Simulation summary

rev-vdW-DF2 predicts that subsurface Si interstitial in Ru(101̄1) (1.5 Si atoms/nm², lowest-energy site 2.15–4.3 Å below the surface) (remark: metastable, as a structure with a displaced host atom lies over 1 eV lower) has a height of Si above the clean surface's top atoms of -2.45 Å, a distance from Si to the nearest Ru of 2.20 Å and a Bader charge of Si of 1.26 e.